DFT results

Q: What does r²SCAN give for LaZnAl (#46)?
A: The partial DOS of La 5d states at EF per eV and La atom is 0.51, the partial DOS of La 4f states at EF per eV and La atom is 0.055, the partial DOS of Zn 3d states at EF per eV and Zn atom is 0.007 and the partial DOS of Al 3p states at EF per eV and Al atom is 0.15.